Computed values

* Pb2Ac2O7 (No. 227): r²SCAN V_zz(Pb) 15.2 ×10²¹ V/m², asymmetry parameter η of the Pb EFG tensor 0.00, V_zz(Ac) -28.0 ×10²¹ V/m², asymmetry parameter η of the Ac EFG tensor 0.00